Simulation summary

Within optPBE-vdW, the (010) surface of Pd2Cu3Ga8 (Cmmm) (12.3 Å film) (remark: doubtful: it includes the strain energy of another functional's geometry) is found to have a surface energy of 1.0 J/m².

Within OFR2, Pu incorporated on the U sublattice in α-UH2O4 (site fraction 1/8) is found to have a net spin moment of the cell of 2 μB and a largest spin moment on one atom of 2.151 μB.

Within HSE, Zr substituting for Nb in Nb3S4 (P63/m) (1 in 12) is found to have a substitution energy of -1.1 eV.

Ge4Si11C (Cm) was studied in r²SCAN, where its density of states within about 0.4 eV of the Fermi level equals 0.050 states/eV per atom.